Task: estimate the ωB97M-V with measured sublimation enthalpies result for the reaction RuOF4(g) + 2 H2O(g) → Ru(s) + 3/2 O2(g) + 4 HF(g) (remark: this method missed its lab check).
Answer: enthalpy of reaction at 298 K 0.85 eV

Q: What does ωB97M-V with measured sublimation enthalpies give for the reaction AlH3(N(CH3)3)(g) + MoO2I2(g) → Mo(s) + 1/2 AlI3(g) + 1/2 AlI(g) + HCN(g) + 2 CO(g) + 11/2 H2(g) (remark: this method missed its lab check)?
A: The enthalpy of reaction at 298 K is 2.42 eV.